First-principles data

1. ordered Ba$_{0.5}$Sr$_{0.5}$Zr$_{0.5}$Ti$_{0.5}$O$_3$ in I$\bar{4}$, tetragonal: DFT-PBE (remark: doubtful: it includes the strain energy of another functional's geometry) mixing enthalpy with respect to I$\bar{4}$2m BaSrZr$_2$O$_6$ and I$\bar{4}$2m BaSrTi$_2$O$_6$ 5.139 meV/atom